Computed values

Formula & Space group & Method & Computed band gap [eV] \\
\hline
In3AsSb2 & F222 & PBEsol & 0.00 \\